Task: estimate the r²SCAN result for interstitial Ge at the 90° Shockley partial in Ge (Fd3̄m) (Burgers vector 1/6⟨112⟩, line along ⟨110⟩, glide plane (111), core structure: glide set, with the double-period reconstruction, one defect per 16.1 Å of line).
Answer: distance from the dislocation core center to the most stable site, q = 0 0.2 Å and Voronoi excess volume, before segregation, of its most favourable core site at charge 0 1.4 %

Q: What does r²SCAN give for the Ga vacancy at the Ga core of the 30° Shockley partial in GaAs (F-43m) (Burgers vector 1/6⟨112⟩, line along ⟨110⟩, glide plane (111), core structure: glide set, with its core atoms paired along the line, one defect per 16.0 Å of line)?
A: The distance from the dislocation core center to the most stable site, q = -1 is 0.7 Å and the Voronoi excess volume, before segregation, of its most favourable core site at charge -1 is -1.0 %.

Task: estimate the r²SCAN result for the Si vacancy at the Si core of the basal 30° Shockley partial in SiC (P63mc) (4H polytype, Burgers vector 1/3⟨1-100⟩, line along ⟨11-20⟩, glide plane (0001), core structure: glide set, with its core atoms paired along the line, one defect per 12.3 Å of line) (remark: a neighbour fills the vacancy at the core or in the bulk).
Answer: distance from the dislocation core center to the most stable site, q = +1 1.7 Å